Calculated properties

Al2Co (Fm-3m)
functional: HSE06
lowest zone-center optical phonon frequency (negative if imaginary): 271.0 1/cm

CsCl-type CoHf, in the unit cell of CoIn
functional: HISS
magnetic moment: 0.50 μB/atom